When CaLa2SnO6 (space group R3) is calculated with r2SCAN shifted to the HSE06 gap, the long-wavelength refractive index is 1.97, the clamped-ion dielectric permittivity ε(∞) is 3.89, the refractive index n (λ = 589 nm) is 2.01, the long-wavelength birefringence is 0.065, the birefringence at 589 nm is 0.068 and the Abbe number Vd is 40.
When MnBr3 (space group P-1) is calculated with r2SCAN+U+rVV10, the electron effective mass parallel to the layers is 2.3 m0, the DOS effective mass md* of the conduction band is 6.7 m0, the Nc at 300 K is 4.4e+20 per cm³, the energy separation to the next conduction band of the same spin is 2.67 eV, the effective mass (holes) is 4.3 m0 and the in-plane hole mass is 3.6 m0.
When Cs3Mo2Cl9 (space group P63/mmc) is calculated with r2SCAN+U+rVV10, the calculated bandgap is 3.63 eV.
We ran r2SCAN+rVV10 on In4GaBr5 (space group I4/m) and found that its me* is 0.42 m0.
When TaRuAs (space group F-43m) is calculated with r2SCAN+SOC, the valence-band spin-splitting energy is 15 meV, the coefficient α of the SOC-induced valence-band spin splitting is 0.29 eV Å, the conduction-band spin splitting Δc is 0.00 meV and the spin-splitting coefficient αCB is 0.06 eV Å.
We ran DFT-r2SCAN on Rb4PrAc3O8 (space group R-3m) and found that its splitting of the top two valence bands is 0.00 eV.
We ran DFT-r2SCAN on Sc3O2S2 (space group C2/m) and found that its ρλ figure of merit along the worst transport axis is 56.3 ×10⁻¹⁶ Ω m².
We ran DFT-r2SCAN on In3GaO6 (space group Cmc21) and found that its DOS effective mass md* of the conduction band is 0.20 m0, its Nc at 300 K is 2.2e+18 per cm³, its ΔE to next CB is 3.90 eV, its effective mass (holes) is 2.2 m0, its m*_DOS,h is 4.5 m0 and its VB effective density of states at 300 K is 2.4e+20 per cm³.
When Y5Sc4 (space group P63/mcm) is calculated with DFT-r2SCAN, the Drude plasma energy ħΩ_p is 1.33 eV, the RMS Fermi velocity is 1.50 ×10⁵ m/s, the ρ0 × λ is 45.0 ×10⁻¹⁶ Ω m², the ħω_p,min is 1.06 eV, the largest intraband plasma frequency is 1.76 eV and the ρ0λ along the best axis is 27.1 ×10⁻¹⁶ Ω m².
When LiSrGaP2 (space group C2/m) is calculated with DFT-HSE06, the calculated bandgap is 1.44 eV.
We ran DFT-r2SCAN on BaMgPdZn2 (space group Imm2) and found that its electron occupation of the 5p subshell per barium atom is 6.0, its centre of gravity of the occupied Ba 5p states with respect to the Fermi energy is -13.65 eV, its electron occupation of the 4d subshell per palladium atom is 9.7, its centre of gravity of the occupied Pd 4d states with respect to the Fermi energy is -3.00 eV, its electron occupation of the 3d subshell per zinc atom is 10 and its centre of gravity of the occupied Zn 3d states with respect to the Fermi energy is -7.36 eV.
We ran r2SCAN+U on HfVO4 (space group C2/m) and found that its shortest V–O bond length is 1.67 Å and its shortest Hf–O bond length is 2.01 Å.
We ran DFT-r2SCAN on Ca2Pt7GaP3 (space group I-4m2) and found that its electric field gradient (EFG) Vzz at calcium nuclei is -0.54 ×10²¹ V/m², its EFG asymmetry parameter η at the Ca site is 0.06, its magnitude of CQ(Ca) is 0.533 MHz, its highest Ca NQR frequency is 0.114 MHz, its electric field gradient (EFG) Vzz at gallium nuclei is 0.49 ×10²¹ V/m² and its EFG asymmetry parameter η at the Ga site is 0.00.
When La4SnSbSe2 (space group P2/m) is calculated with r2SCAN+rVV10, the mean Bader basin volume V_Bader of La is 24.3 Å³, the mean Bader basin volume V_Bader of Sn is 43.1 Å³, the mean Bader basin volume V_Bader of Sb is 43.0 Å³ and the mean Bader basin volume V_Bader of Se is 35.3 Å³.
When RbInSnAs2 (space group C2/m) is calculated with r2SCAN+rVV10, the average volume per atom is 29.8 Å³ per atom.
When Nb5Al4 (space group P63/mcm) is calculated with DFT-r2SCAN, the abs. cross section per particle volume (small sphere in water, 400–700 nm) is 14 μm²/μm³ and the abs. cross section per particle volume (small sphere in water, 700–1350 nm) is 4.5 μm²/μm³.
We ran r2SCAN shifted to the HSE06 gap on Cs3CuHg2F9 (space group C2/m) and found that its photon energy at which the direct absorption coefficient reaches 1 μm⁻¹ is 3.66 eV, its calculated onset–gap separation (E_onset − E_gap) is 1.00 eV, its photon energy at which the direct absorption coefficient reaches 10 μm⁻¹ is 4.60 eV, its direct contribution to the absorption coefficient at 589 nm is 0.00 per μm and its photovoltaic efficiency limit of a 0.5 μm film from direct optical transitions is 1.2 %.
We ran r2SCAN+U on SrCaNiF6 (space group P-31c) and found that its elastic constant C11 is 107 GPa, its elastic constant C12 is 60.3 GPa, its elastic constant C13 is 55.9 GPa, its elastic constant C33 is 67.9 GPa, its elastic constant C44 is 39.4 GPa and its elastic constant C15 is 8.2 GPa.
We ran DFT-r2SCAN on Sr3Fe2MoO9 (space group P-3m1) and found that its antiferromagnetic ordering temperature is 496 K, its magnetic transition temperature (MFA) is 979 K, its paramagnetic Curie–Weiss temperature is -994 K, its spin-wave bandwidth is 107 meV, its max. magnon speed is 39 km/s and its slowest spin-wave velocity vsw is 19 km/s.
When Y3VFe8 (space group R3m) is calculated with DFT-r2SCAN, the calculated bandgap is 0.00 eV.
We ran r2SCAN+U+rVV10 on TlCdCo2Br8 (space group P-1) and found that its average volume per atom is 29.4 Å³ per atom.
We ran DFT-r2SCAN on VRuIrPt (space group Pmmm) and found that its average Bader charge of V is 1.35 e, its average Bader charge of Ru is -0.04 e, its average Bader charge of Ir is -0.58 e and its average Bader charge of Pt is -0.74 e.
We ran DFT-r2SCAN on Sr3NiGa2 (space group Pnma) and found that its Sr 4d partial density of states at the Fermi level per eV per Sr atom is 0.58, its Ni 3d partial density of states at the Fermi level per eV per Ni atom is 0.66, its Ga 4s partial density of states at the Fermi level per eV per Ga atom is 0.025 and its Ga 4p partial density of states at the Fermi level per eV per Ga atom is 1.21.
When Mn(SO4)(OH)·2H2O (space group P21/c) is calculated with r2SCAN+U+rVV10, the electron occupation of the 2p subshell per oxygen atom is 5.0 and the oxygen 2p band centre (filled states only, valence band top at zero) is -4.02 eV.
When Ra2ScPuO6 (space group Fm-3m) is calculated with r2SCAN+U, the shortest Sc–O bond length is 2.13 Å, the shortest Pu–O bond length is 2.15 Å and the shortest Ra–O bond length is 3.03 Å.
When Y2O2(CN2) (space group P-3m1) is calculated with DFT-r2SCAN, the linear pressure coefficient of Eg is 14.1 meV/GPa, the calculated ∂Eg/∂(ln V) is -1.82 eV, the calculated rate of change of the minimum vertical gap with the natural logarithm of volume is -2.05 eV and the inverse volume compressibility is 129 GPa.
We ran r2SCAN+rVV10 on Zn2(BO3)(OH)·H2O (space group P1) and found that its energy above hull (E_hull) is 37 meV/atom, its cohesive energy per atom is 4.43 eV/atom and its mass per unit volume is 3.05 g/cm3.
We ran r2SCAN+rVV10 on C5H9N3S (space group P-1) and found that its me* is 2.40 m0.
When Zr3Co8Ga (space group R3m) is calculated with DFT-r2SCAN, the electron occupation of the 4d subshell per zirconium atom is 3.2, the centre of gravity of the occupied Zr 4d states with respect to the Fermi energy is -2.70 eV, the electron occupation of the 3d subshell per cobalt atom is 7.8, the centre of gravity of the occupied Co 3d states with respect to the Fermi energy is -2.49 eV, the electron occupation of the 4s subshell per gallium atom is 1.3 and the centre of gravity of the occupied Ga 4s states with respect to the Fermi energy is -7.27 eV.
When CsRbMgPb (space group Ama2) is calculated with r2SCAN shifted to the HSE06 gap+SOC, the long-wavelength refractive index is 3.57, the clamped-ion dielectric permittivity ε(∞) is 12.7, the refractive index n (λ = 589 nm) is 2.56, the long-wavelength birefringence is 0.693, the birefringence at 589 nm is 0.766 and the photon energy at which the direct absorption coefficient reaches 1 μm⁻¹ is 0.54 eV.
We ran r2SCAN+rVV10 on PtRhTe3 (space group R-3m) and found that its N(EF) with SOC is 0.47 per eV per atom.
When TaNi2Cu (space group I4/mmm) is calculated with DFT-r2SCAN, the Ta 5d partial density of states at the Fermi level per eV per Ta atom is 0.89, the Ni 3d partial density of states at the Fermi level per eV per Ni atom is 0.49 and the Cu 3d partial density of states at the Fermi level per eV per Cu atom is 0.071.